HSE06 at r2SCAN's lattice predicts that a pair made of Ca at the Al position and a H interstitial defect in wurtzite AlN (charge +1, C1 symmetry) has a H-N bond distance at the defect site of 1.023 angstrom and a H...N separation between the hydrogen of the defect and the closest acceptor it points towards of 2.108 angstrom.
LAK with a full core hole on r2SCAN geometries gives a hydroxyl's O at interstitial H (charge +1) in amorphous In-Zn oxide (In:Zn = 1:1) (remark: such values missed their lab check; a learned potential made the glass; some sites aren't minima in HSE06; some sites include a lasting rearrangement of the glass) an O K-edge absorption onset averaged over the 6 sites bonded to 1 In and 2 Zn (0.25 Mb threshold, 1 eV broadening, calibrated to the measured ZnO peak) of 533.50 eV, a mean O K-edge absorption onset over the 4 sites bonded to 3 Zn (cross-section threshold 0.25 Mb, 1 eV broadening, calibrated to the measured ZnO peak) of 533.48 eV, a site-averaged O K-edge XANES centroid (28 sites, range 528–548 eV, broadening 1 eV, aligned to the experimental ZnO peak) of 539.34 eV, a centroid energy Ec of the O K-edge X-ray absorption spectrum (integration window 528–548 eV, 1 eV broadening, measured ZnO peak as energy calibrant, smallest value for 28 sites) of 538.74 eV, a normalized first moment of the O K-edge XAS over 528–548 eV (1 eV broadening, energy axis aligned to the experimental ZnO peak, highest of 28 sites) of 539.71 eV and a dispersion (1 s.d.) of oxygen K-edge X-ray absorption centroids across 28 sites of 0.24 eV.